Simulation summary

- Cs2ThCl6 in P-3m1: r2SCAN+rVV10 √⟨u²⟩ per Cartesian component for Cs at 0 K 0.052 Å, √⟨u²⟩ per Cartesian component for Th at 0 K 0.037 Å, √⟨u²⟩ per Cartesian component for Cl at 0 K 0.070 Å
- CuSeO<sub>3</sub> in P2<sub>1</sub>/c: r2SCAN+rVV10 √⟨u²⟩ per Cartesian component for Cu at 0 K 0.043 Å, √⟨u²⟩ per Cartesian component for Se at 0 K 0.038 Å, √⟨u²⟩ per Cartesian component for O at 0 K 0.060 Å
- strontium thulium ruthenium oxide Sr<sub>2</sub>TmRuO<sub>6</sub> in P2<sub>1</sub>/c: r2SCAN √⟨u²⟩ per Cartesian component for Sr at 0 K 0.042 Å, √⟨u²⟩ per Cartesian component for Tm at 0 K 0.028 Å, √⟨u²⟩ per Cartesian component for Ru at 0 K 0.029 Å, √⟨u²⟩ per Cartesian component for O at 0 K 0.059 Å
- magnesium tantalum molybdenum oxide Mg<sub>2</sub>TaMoO<sub>6</sub> in R3: r2SCAN+U √⟨u²⟩ per Cartesian component for Mg at 0 K 0.050 Å, √⟨u²⟩ per Cartesian component for Ta at 0 K 0.027 Å, √⟨u²⟩ per Cartesian component for Mo at 0 K 0.031 Å, √⟨u²⟩ per Cartesian component for O at 0 K 0.053 Å
- titanium gallium oxide Ti<sub>6</sub>Ga<sub>2</sub>O in Fm-3m: r2SCAN √⟨u²⟩ per Cartesian component for Ti at 0 K 0.042 Å, √⟨u²⟩ per Cartesian component for Ga at 0 K 0.040 Å, √⟨u²⟩ per Cartesian component for O at 0 K 0.053 Å
- uranium vanadium selenide UVSe<sub>3</sub> in Pnma: r2SCAN √⟨u²⟩ per Cartesian component for U at 0 K 0.033 Å, √⟨u²⟩ per Cartesian component for V at 0 K 0.046 Å, √⟨u²⟩ per Cartesian component for Se at 0 K 0.042 Å
- hcp Re in P63/mmc: r2SCAN √⟨u²⟩ per Cartesian component for Re at 0 K 0.027 Å
- RbIn(SeO<sub>3</sub>)<sub>2</sub> in Pnma: r2SCAN √⟨u²⟩ per Cartesian component for Rb at 0 K 0.054 Å, √⟨u²⟩ per Cartesian component for In at 0 K 0.036 Å, √⟨u²⟩ per Cartesian component for Se at 0 K 0.041 Å, √⟨u²⟩ per Cartesian component for O at 0 K 0.066 Å